First-principles data

[DFT-PBEsol] tetragonal La-Ru-Co-Zn compound La2Ru3CoZn4 in No. 115: lowest optical phonon at the zone centre (negative if imaginary) = -73.79 cm⁻¹
[PET-OMat-S (machine-learned potential)] Cu2CrSiSe4 in I-42m: lowest optical phonon at the zone centre (negative if imaginary) = 61.17 cm⁻¹
[PET-MAD-S 1.6 (machine-learned potential)] rhombohedral CaCu4P2 (calcium copper phosphide) in No. 166: lowest optical phonon at the zone centre (negative if imaginary) = 83.52 cm⁻¹
[PET-OMat-S+D3(BJ) (machine-learned potential)] monoclinic C2H6Zn in No. 14, at a pressure of 4 GPa: lowest optical phonon at the zone centre (negative if imaginary) = 75.10 cm⁻¹
[DFT-PBEsol] rhombohedral Sr-Pt-Li compound Sr2PtLi in No. 160: lowest optical phonon at the zone centre (negative if imaginary) = 71.58 cm⁻¹
[MACE-MPA-0 (machine-learned potential)] CrPtAl in P63/mmc (remark: not the ground state): lowest optical phonon at the zone centre (negative if imaginary) = 57.97 cm⁻¹
[GFN1-xTB (tight binding)] cubic Ni-Ru compound NiRu7 in No. 225: lowest optical phonon at the zone centre (negative if imaginary) = 51.70 cm⁻¹
[DFT-PBEsol] Au2CuSb4 in R-3m: lowest optical phonon at the zone centre (negative if imaginary) = 23.02 cm⁻¹
[DFT (LDA)] cubic V-Ag compound V3Ag in No. 221: lowest optical phonon at the zone centre (negative if imaginary) = 117.4 cm⁻¹
[Stillinger-Weber (force field)] rhombohedral Zn2Cd3SSe4 in No. 160: lowest optical phonon at the zone centre (negative if imaginary) = 42.01 cm⁻¹
[DFT-PBEsol] tetragonal V-Pd compound V7Pd9 in No. 139: lowest optical phonon at the zone centre (negative if imaginary) = 90.80 cm⁻¹
[DFT-PBEsol] orthorhombic SrHfSe3 (strontium hafnium selenide) in No. 38: lowest optical phonon at the zone centre (negative if imaginary) = -53.73 cm⁻¹, onset of strong absorption (10 per μm) = 1.268 eV, reflectance at 589 nm = 37.84 %, refractive index at 589 nm = 3.589, extinction coefficient at 589 nm = 1.428, refractive index at 193 nm = 1.911
[SevenNet-0 (machine-learned potential)] Al3In2N5 in Immm, on the lattice of Sc3In2N5: lowest optical phonon at the zone centre (negative if imaginary) = -328.4 cm⁻¹
[SevenNet-0 (machine-learned potential)] tetragonal Co-Pd-Ni compound Co2PdNi9 in No. 123: lowest optical phonon at the zone centre (negative if imaginary) = 92.98 cm⁻¹
[DFT-PBEsol] GdNiO2 in P4/mmm: lowest optical phonon at the zone centre (negative if imaginary) = 91.74 cm⁻¹
[HSE06+D3] triclinic C6H2B2Cl2O4 in No. 2: lowest optical phonon at the zone centre (negative if imaginary) = 47.72 cm⁻¹
[PET-MAD-S 1.6 (machine-learned potential)] orthorhombic Ga2Ag2SeTe3 in No. 42: lowest optical phonon at the zone centre (negative if imaginary) = -55.87 cm⁻¹
[HSE03] WNi4Al in F-43m (remark: doubtful): lowest optical phonon at the zone centre (negative if imaginary) = -38.81 cm⁻¹
[rVV10] monoclinic Si2H8NO2P in No. 14: lowest optical phonon at the zone centre (negative if imaginary) = 37.80 cm⁻¹
[DFT-PBEsol] hexagonal Na-Ni-Ga compound NaNi2Ga in No. 194: lowest optical phonon at the zone centre (negative if imaginary) = 27.48 cm⁻¹
[rVV10] trigonal GeBi2Sb2S7 in No. 164: lowest optical phonon at the zone centre (negative if imaginary) = -61.50 cm⁻¹
[DFT-PBEsol] monoclinic Pt-Ag-Ru compound PtAgRu6 in No. 10: lowest optical phonon at the zone centre (negative if imaginary) = 71.47 cm⁻¹
[SevenNet-0 (machine-learned potential)] CuAgHgSnTe4 in I-4: lowest optical phonon at the zone centre (negative if imaginary) = 32.03 cm⁻¹
[PET-OMat-S (machine-learned potential)] In4GaAs5 in I-4: lowest optical phonon at the zone centre (negative if imaginary) = 61.14 cm⁻¹
[PET-OMat-S (machine-learned potential)] orthorhombic Zr3Ir4Ge4 (zirconium iridium germanide) in No. 71: lowest optical phonon at the zone centre (negative if imaginary) = 65.49 cm⁻¹
[MACE-MPA-0 (machine-learned potential)] rhombohedral Ru2Co3Si10 (ruthenium cobalt silicide) in No. 166: lowest optical phonon at the zone centre (negative if imaginary) = 56.29 cm⁻¹
[MACE-MPA-0+D3(BJ) (machine-learned potential)] triclinic C6H3F5O3Se in No. 2, at a pressure of 0.5 GPa: lowest optical phonon at the zone centre (negative if imaginary) = 17.18 cm⁻¹
[PET-OMat-S (machine-learned potential)] orthorhombic Sc-Co-Al-Ga compound ScCoAlGa in No. 36: lowest optical phonon at the zone centre (negative if imaginary) = 125.2 cm⁻¹
[DFT (r2SCAN)] Ag2CuSn in Fm-3m: lowest optical phonon at the zone centre (negative if imaginary) = 72.85 cm⁻¹
[rev-vdW-DF2] rhombohedral ordered AlSe0.5S0.5 in No. 160: lowest optical phonon at the zone centre (negative if imaginary) = 75.21 cm⁻¹
[rev-vdW-DF2] ZrSHCl in R3m: lowest optical phonon at the zone centre (negative if imaginary) = 188.5 cm⁻¹
[MACE-MPA-0 (machine-learned potential)] monoclinic Pd-Co-Ni compound Pd3Co4Ni in No. 6: lowest optical phonon at the zone centre (negative if imaginary) = 88.23 cm⁻¹